First-principles data

bcc Nb (100)/cubic Lu2Ti2O7 (100) by r²SCAN+rVV10 with HSE06 band edges (remark: this method failed a lab check: a barrier's change between two metals on one substrate) => electron Schottky barrier 0.52 eV, hole Schottky barrier 3.75 eV
CuAu (101) in contact with wurtzite-type GaN (11−20) by r²SCAN+rVV10 with HSE06 band edges => electron Schottky barrier 1.51 eV
FeCo2Al contact to AlN (000-1) by r²SCAN with HSE06 band edges (remark: this method failed its lab check) => electron Schottky barrier 2.91 eV, hole Schottky barrier 2.69 eV
TiH2 on 6H-SiC(0001) by r²SCAN with HSE06 band edges (remark: this method failed its lab check) => electron Schottky barrier 0.21 eV, hole Schottky barrier 2.70 eV
tetragonal CuAl2 (110)/orthorhombic Cs2S3 (110) by r²SCAN+rVV10 with HSE06 band edges (remark: this method failed a lab check: a barrier's change between two metals on one substrate) => electron Schottky barrier 1.91 eV, hole Schottky barrier 0.51 eV
Os(0001) on Sn-ended CaSnO3(010) (orthorhombic perovskite structure) by r²SCAN+rVV10 with HSE06 band edges => electron Schottky barrier 1.60 eV
hexagonal ZrB2 (0001)/orthorhombic Zr3N4 (100) by r²SCAN+rVV10 with HSE06 band edges (remark: this method failed a lab check: a barrier's change between two metals on one substrate) => electron Schottky barrier 0.55 eV, hole Schottky barrier 1.41 eV
I41/amd Sn(100) on P63mc InN(11-20) by r²SCAN+rVV10 with HSE06 band edges (remark: this method failed a lab check: a barrier's change between two metals on one substrate) => electron Schottky barrier -0.72 eV, hole Schottky barrier 1.40 eV
S in place of Ge at the interface of TiGe2(010) on Ge(001), 1.24×10¹⁴ per cm² by r²SCAN (remark: the Fermi level reaches a band edge; an idealized interface; this method failed its lab check) => barrier height for electrons (ΦB,n) 0.34 eV, valence-band Schottky barrier 0.01 eV
amorphous Ge0.9Si0.1O2 on 4H-SiC by r²SCAN with hybrid band edges (remark: a learned potential made the glass; this method failed a lab check: barrier for electrons) => conduction-edge offset (Ge0.9Si0.1O2 minus 4H-SiC) 0.194 eV
CoSi2(001)/Si(001) contact with a half-monolayer Co interface layer and Y dopant on the interfacial Co site, 1.69×10¹⁴ cm⁻² by r²SCAN (remark: another sort of site lies lower; a lone dopant may differ; an idealized interface; this method failed its lab check) => barrier height for electrons (ΦB,n) 0.07 eV, valence-band Schottky barrier 0.71 eV
Ag (111) in contact with wurtzite-type AlN (10−10) by r²SCAN+rVV10 with HSE06 band edges => electron Schottky barrier 3.15 eV
LaSi contact to ZnO (10-10) by r²SCAN with HSE06 band edges (remark: this method failed its lab check) => electron Schottky barrier -0.38 eV, hole Schottky barrier 2.88 eV
a-Y0.9Al0.1O1.5 in contact with 4H-SiC by r²SCAN with hybrid band edges (remark: a learned potential made the glass; this method failed a lab check: barrier for electrons) => conduction-edge offset (Y0.9Al0.1O1.5 minus 4H-SiC) 0.306 eV
TiS contact to 4H-SiC (000-1) by r²SCAN with HSE06 band edges (remark: this method failed its lab check) => electron Schottky barrier 0.72 eV, hole Schottky barrier 2.42 eV
Ni (111) in contact with La-terminated X1 oxyorthosilicate-type La2SiO5 (010) by r²SCAN+rVV10 with HSE06 band edges => electron Schottky barrier 2.45 eV